GGA-PBE run on CsNaCl2 in R-3m, No. 166, (11-20) slab, d_slab = 8.9 Å finished: electron affinity (EA) = 1.43 eV
optB86b-vdW run on Ru2PtNi in Pmmm, No. 47 finished: electronic DOS in a window of about ±0.2 eV centered on the Fermi energy = 1.461 states/eV per atom, Fermi-surface average of v_F = 2.900 10⁵ m/s